polar orthorhombic (Pca21) ZrO2 with Nb on 12.5% of the cation sites and N on 6.25% of the anion sites, stress-free, one quasi-random Zr28Nb4O60N4 cell, uniform polarization reversal through the tetragonal structure
functional: LDA
remark: not checked against measurements; the tetragonal structure is distorted
transition-state energy for polarization switching, relative to the initial polar state: 41.8 meV per formula unit
energy difference between the reversed and initial states at fixed dopant positions: -0.7 meV per formula unit
Ps along c (ΔP/2): 57.4 μC cm⁻²

wurtzite AlN with Mg on 4.17% of the cation sites and V on 2.08% of the cation sites, stress-free, one quasi-random Al45Mg2VN48 cell, lowest unconstrained path found for polarization reversal in 48 formula units
functional: r²SCAN
remark: not checked against measurements
transition-state energy for polarization switching, relative to the initial polar state: 84.4 meV per formula unit

wurtzite Al0.75Sc0.25N with Ga on 8.33% of the cation sites, (0001) film at -1% biaxial strain, one quasi-random Al32Sc12Ga4N48 cell, uniform polarization reversal through the layered hexagonal structure
functional: r2SCAN+rVV10
remark: not checked against measurements
transition-state energy for polarization switching, relative to the initial polar state: 381.5 meV per formula unit
energy difference between the reversed and initial states at fixed dopant positions: 5.5 meV per formula unit

scandium-doped Hf0.5Zr0.5O2 in the polar Pca2_1 phase, Sc on 6.25% of cation sites with compensating V_O on 1.56% of O sites, (111) epitaxial film, biaxial strain of 0%, alloy modelled by one Hf15Zr15Sc2O63 SQS, spatially uniform switching where the spacer layers turn polar and the polar layers turn into spacers
functional: HSE06 on r2SCAN+rVV10 geometries
remark: not checked against measurements
transition-state energy for polarization switching, relative to the initial polar state: 51.2 meV per formula unit